{"compound": "Y₂CuGe₄O₁₂", "space_group": "No. 2", "method": "r2SCAN+U", "remark": "without scattering by spins", "lattice thermal conductivity along the a axis at room temperature from the Boltzmann transport equation with r2SCAN+U [W m⁻¹ K⁻¹]": 3.77, "lattice contribution to the thermal conductivity along b at room temperature (Peierls–Boltzmann equation, r2SCAN with a Hubbard U correction) [W m⁻¹ K⁻¹]": 3.63, "r²SCAN+U Boltzmann transport lattice thermal conductivity κ_lat along [001] at room temperature [W m⁻¹ K⁻¹]": 3.61, "largest eigenvalue of κ_lat (r2SCAN+U, phonon BTE, T = 300 K) [W m⁻¹ K⁻¹]": 4.52, "orientation-averaged κ_ph at room temperature with all elements monoisotopic (Boltzmann transport, r2SCAN with a Hubbard U correction) [W m⁻¹ K⁻¹]": 3.87}
{"compound": "Y₃CoO₆", "space_group": "No. 36", "method": "r2SCAN+U", "remark": "without scattering by spins", "lattice thermal conductivity along the a axis at room temperature from the Boltzmann transport equation with r2SCAN+U [W m⁻¹ K⁻¹]": 3.27, "lattice contribution to the thermal conductivity along b at room temperature (Peierls–Boltzmann equation, r2SCAN with a Hubbard U correction) [W m⁻¹ K⁻¹]": 2.96, "r²SCAN+U Boltzmann transport lattice thermal conductivity κ_lat along [001] at room temperature [W m⁻¹ K⁻¹]": 5.11, "largest eigenvalue of κ_lat (r2SCAN+U, phonon BTE, T = 300 K) [W m⁻¹ K⁻¹]": 5.11, "orientation-averaged κ_ph at room temperature with all elements monoisotopic (Boltzmann transport, r2SCAN with a Hubbard U correction) [W m⁻¹ K⁻¹]": 3.78}
{"compound": "Sr2CuTeO6", "space_group": "I4/m", "method": "r2SCAN+U", "remark": "without scattering by spins", "lattice thermal conductivity along the a axis at room temperature from the Boltzmann transport equation with r2SCAN+U [W m⁻¹ K⁻¹]": 3.11, "lattice contribution to the thermal conductivity along b at room temperature (Peierls–Boltzmann equation, r2SCAN with a Hubbard U correction) [W m⁻¹ K⁻¹]": 3.11, "r²SCAN+U Boltzmann transport lattice thermal conductivity κ_lat along [001] at room temperature [W m⁻¹ K⁻¹]": 2.45, "largest eigenvalue of κ_lat (r2SCAN+U, phonon BTE, T = 300 K) [W m⁻¹ K⁻¹]": 3.11, "orientation-averaged κ_ph at room temperature with all elements monoisotopic (Boltzmann transport, r2SCAN with a Hubbard U correction) [W m⁻¹ K⁻¹]": 2.90}
{"compound": "Mg₃VO₄", "space_group": "No. 13", "method": "r2SCAN+U", "remark": "without scattering by spins", "lattice thermal conductivity along the a axis at room temperature from the Boltzmann transport equation with r2SCAN+U [W m⁻¹ K⁻¹]": 25.04, "lattice contribution to the thermal conductivity along b at room temperature (Peierls–Boltzmann equation, r2SCAN with a Hubbard U correction) [W m⁻¹ K⁻¹]": 19.63, "r²SCAN+U Boltzmann transport lattice thermal conductivity κ_lat along [001] at room temperature [W m⁻¹ K⁻¹]": 25.76, "largest eigenvalue of κ_lat (r2SCAN+U, phonon BTE, T = 300 K) [W m⁻¹ K⁻¹]": 26.28, "orientation-averaged κ_ph at room temperature with all elements monoisotopic (Boltzmann transport, r2SCAN with a Hubbard U correction) [W m⁻¹ K⁻¹]": 24.23}
{"compound": "gamma-Cu₂V₂O₇", "method": "r2SCAN+U", "remark": "without scattering by spins", "lattice thermal conductivity along the a axis at room temperature from the Boltzmann transport equation with r2SCAN+U [W m⁻¹ K⁻¹]": 3.25, "lattice contribution to the thermal conductivity along b at room temperature (Peierls–Boltzmann equation, r2SCAN with a Hubbard U correction) [W m⁻¹ K⁻¹]": 2.23, "r²SCAN+U Boltzmann transport lattice thermal conductivity κ_lat along [001] at room temperature [W m⁻¹ K⁻¹]": 2.59, "largest eigenvalue of κ_lat (r2SCAN+U, phonon BTE, T = 300 K) [W m⁻¹ K⁻¹]": 3.74, "orientation-averaged κ_ph at room temperature with all elements monoisotopic (Boltzmann transport, r2SCAN with a Hubbard U correction) [W m⁻¹ K⁻¹]": 2.78}
{"compound": "MgTiV(PO₄)₃", "space_group": "No. 161", "method": "r2SCAN+U", "remark": "without scattering by spins", "lattice thermal conductivity along the a axis at room temperature from the Boltzmann transport equation with r2SCAN+U [W m⁻¹ K⁻¹]": 3.18, "lattice contribution to the thermal conductivity along b at room temperature (Peierls–Boltzmann equation, r2SCAN with a Hubbard U correction) [W m⁻¹ K⁻¹]": 3.43, "r²SCAN+U Boltzmann transport lattice thermal conductivity κ_lat along [001] at room temperature [W m⁻¹ K⁻¹]": 3.24, "largest eigenvalue of κ_lat (r2SCAN+U, phonon BTE, T = 300 K) [W m⁻¹ K⁻¹]": 3.59, "orientation-averaged κ_ph at room temperature with all elements monoisotopic (Boltzmann transport, r2SCAN with a Hubbard U correction) [W m⁻¹ K⁻¹]": 3.38}
{"compound": "Sr₂CuO₃Cl", "space_group": "No. 129", "method": "r2SCAN+U+rVV10", "remark": "without scattering by spins", "lattice thermal conductivity along the a axis at room temperature from the Boltzmann transport equation with r2SCAN+U [W m⁻¹ K⁻¹]": 5.40, "lattice contribution to the thermal conductivity along b at room temperature (Peierls–Boltzmann equation, r2SCAN with a Hubbard U correction) [W m⁻¹ K⁻¹]": 5.40, "r²SCAN+U Boltzmann transport lattice thermal conductivity κ_lat along [001] at room temperature [W m⁻¹ K⁻¹]": 1.48, "orientation-averaged κ_ph at room temperature with all elements monoisotopic (Boltzmann transport, r2SCAN with a Hubbard U correction) [W m⁻¹ K⁻¹]": 4.13, "phonon thermal conductivity at room temperature in the direction of best heat conduction, from r2SCAN+U with van der Waals interactions [W m⁻¹ K⁻¹]": 5.4}
{"compound": "CaMg6MnO8", "space_group": "P4/mmm", "method": "r2SCAN+U", "remark": "without scattering by spins", "lattice thermal conductivity along the a axis at room temperature from the Boltzmann transport equation with r2SCAN+U [W m⁻¹ K⁻¹]": 14.47, "lattice contribution to the thermal conductivity along b at room temperature (Peierls–Boltzmann equation, r2SCAN with a Hubbard U correction) [W m⁻¹ K⁻¹]": 14.47, "r²SCAN+U Boltzmann transport lattice thermal conductivity κ_lat along [001] at room temperature [W m⁻¹ K⁻¹]": 13.99, "largest eigenvalue of κ_lat (r2SCAN+U, phonon BTE, T = 300 K) [W m⁻¹ K⁻¹]": 14.47, "orientation-averaged κ_ph at room temperature with all elements monoisotopic (Boltzmann transport, r2SCAN with a Hubbard U correction) [W m⁻¹ K⁻¹]": 14.47}
{"compound": "pseudolyonsite (Cu₃V₂O₈)", "method": "r2SCAN+U", "remark": "without scattering by spins", "lattice thermal conductivity along the a axis at room temperature from the Boltzmann transport equation with r2SCAN+U [W m⁻¹ K⁻¹]": 6.95, "lattice contribution to the thermal conductivity along b at room temperature (Peierls–Boltzmann equation, r2SCAN with a Hubbard U correction) [W m⁻¹ K⁻¹]": 7.50, "r²SCAN+U Boltzmann transport lattice thermal conductivity κ_lat along [001] at room temperature [W m⁻¹ K⁻¹]": 4.22, "largest eigenvalue of κ_lat (r2SCAN+U, phonon BTE, T = 300 K) [W m⁻¹ K⁻¹]": 7.50, "orientation-averaged κ_ph at room temperature with all elements monoisotopic (Boltzmann transport, r2SCAN with a Hubbard U correction) [W m⁻¹ K⁻¹]": 5.79}
{"compound": "Li₅Cu₆(P₂O₇)₄", "space_group": "No. 2", "method": "r2SCAN+U", "remark": "without scattering by electrons or spins; metallic, and in good metals electrons carry most of the heat; the lattice part leaves out scattering by electrons, so may be too high", "lattice thermal conductivity along the a axis at room temperature from the Boltzmann transport equation with r2SCAN+U [W m⁻¹ K⁻¹]": 1.69, "lattice contribution to the thermal conductivity along b at room temperature (Peierls–Boltzmann equation, r2SCAN with a Hubbard U correction) [W m⁻¹ K⁻¹]": 1.68, "r²SCAN+U Boltzmann transport lattice thermal conductivity κ_lat along [001] at room temperature [W m⁻¹ K⁻¹]": 1.16, "largest eigenvalue of κ_lat (r2SCAN+U, phonon BTE, T = 300 K) [W m⁻¹ K⁻¹]": 1.73, "orientation-averaged κ_ph at room temperature with all elements monoisotopic (Boltzmann transport, r2SCAN with a Hubbard U correction) [W m⁻¹ K⁻¹]": 1.49}
{"compound": "InMoO₄", "space_group": "No. 65", "method": "r2SCAN+U", "remark": "without scattering by spins", "lattice thermal conductivity along the a axis at room temperature from the Boltzmann transport equation with r2SCAN+U [W m⁻¹ K⁻¹]": 14.23, "lattice contribution to the thermal conductivity along b at room temperature (Peierls–Boltzmann equation, r2SCAN with a Hubbard U correction) [W m⁻¹ K⁻¹]": 9.80, "r²SCAN+U Boltzmann transport lattice thermal conductivity κ_lat along [001] at room temperature [W m⁻¹ K⁻¹]": 27.57, "largest eigenvalue of κ_lat (r2SCAN+U, phonon BTE, T = 300 K) [W m⁻¹ K⁻¹]": 27.57, "orientation-averaged κ_ph at room temperature with all elements monoisotopic (Boltzmann transport, r2SCAN with a Hubbard U correction) [W m⁻¹ K⁻¹]": 17.37}
{"compound": "Cr2TeO6", "space_group": "P42/mnm", "method": "r2SCAN+U", "remark": "without scattering by spins", "lattice thermal conductivity along the a axis at room temperature from the Boltzmann transport equation with r2SCAN+U [W m⁻¹ K⁻¹]": 38.51, "lattice contribution to the thermal conductivity along b at room temperature (Peierls–Boltzmann equation, r2SCAN with a Hubbard U correction) [W m⁻¹ K⁻¹]": 38.51, "r²SCAN+U Boltzmann transport lattice thermal conductivity κ_lat along [001] at room temperature [W m⁻¹ K⁻¹]": 51.20, "largest eigenvalue of κ_lat (r2SCAN+U, phonon BTE, T = 300 K) [W m⁻¹ K⁻¹]": 51.20, "orientation-averaged κ_ph at room temperature with all elements monoisotopic (Boltzmann transport, r2SCAN with a Hubbard U correction) [W m⁻¹ K⁻¹]": 44.41}
{"compound": "spinel CdFe2O4", "space_group": "Fd-3m", "method": "r2SCAN+U", "remark": "without scattering by spins", "lattice thermal conductivity along the a axis at room temperature from the Boltzmann transport equation with r2SCAN+U [W m⁻¹ K⁻¹]": 10.24, "lattice contribution to the thermal conductivity along b at room temperature (Peierls–Boltzmann equation, r2SCAN with a Hubbard U correction) [W m⁻¹ K⁻¹]": 10.24, "r²SCAN+U Boltzmann transport lattice thermal conductivity κ_lat along [001] at room temperature [W m⁻¹ K⁻¹]": 10.24, "largest eigenvalue of κ_lat (r2SCAN+U, phonon BTE, T = 300 K) [W m⁻¹ K⁻¹]": 10.24, "orientation-averaged κ_ph at room temperature with all elements monoisotopic (Boltzmann transport, r2SCAN with a Hubbard U correction) [W m⁻¹ K⁻¹]": 10.35}
{"compound": "Cu₂FeO₄", "space_group": "No. 74", "method": "r2SCAN+U", "remark": "without scattering by spins", "lattice thermal conductivity along the a axis at room temperature from the Boltzmann transport equation with r2SCAN+U [W m⁻¹ K⁻¹]": 6.20, "lattice contribution to the thermal conductivity along b at room temperature (Peierls–Boltzmann equation, r2SCAN with a Hubbard U correction) [W m⁻¹ K⁻¹]": 5.41, "r²SCAN+U Boltzmann transport lattice thermal conductivity κ_lat along [001] at room temperature [W m⁻¹ K⁻¹]": 5.27, "largest eigenvalue of κ_lat (r2SCAN+U, phonon BTE, T = 300 K) [W m⁻¹ K⁻¹]": 6.21, "orientation-averaged κ_ph at room temperature with all elements monoisotopic (Boltzmann transport, r2SCAN with a Hubbard U correction) [W m⁻¹ K⁻¹]": 5.65}
{"compound": "Hg₂Mn₃O₈", "space_group": "No. 12", "method": "r2SCAN+U", "remark": "without scattering by spins", "lattice thermal conductivity along the a axis at room temperature from the Boltzmann transport equation with r2SCAN+U [W m⁻¹ K⁻¹]": 4.72, "lattice contribution to the thermal conductivity along b at room temperature (Peierls–Boltzmann equation, r2SCAN with a Hubbard U correction) [W m⁻¹ K⁻¹]": 4.82, "r²SCAN+U Boltzmann transport lattice thermal conductivity κ_lat along [001] at room temperature [W m⁻¹ K⁻¹]": 6.99, "largest eigenvalue of κ_lat (r2SCAN+U, phonon BTE, T = 300 K) [W m⁻¹ K⁻¹]": 7.12, "orientation-averaged κ_ph at room temperature with all elements monoisotopic (Boltzmann transport, r2SCAN with a Hubbard U correction) [W m⁻¹ K⁻¹]": 5.32}
{"compound": "infinite-layer SrFeO₂", "space_group": "No. 123", "method": "r2SCAN+U", "remark": "without scattering by spins", "lattice thermal conductivity along the a axis at room temperature from the Boltzmann transport equation with r2SCAN+U [W m⁻¹ K⁻¹]": 8.57, "lattice contribution to the thermal conductivity along b at room temperature (Peierls–Boltzmann equation, r2SCAN with a Hubbard U correction) [W m⁻¹ K⁻¹]": 8.57, "r²SCAN+U Boltzmann transport lattice thermal conductivity κ_lat along [001] at room temperature [W m⁻¹ K⁻¹]": 4.82, "largest eigenvalue of κ_lat (r2SCAN+U, phonon BTE, T = 300 K) [W m⁻¹ K⁻¹]": 8.57, "orientation-averaged κ_ph at room temperature with all elements monoisotopic (Boltzmann transport, r2SCAN with a Hubbard U correction) [W m⁻¹ K⁻¹]": 7.35}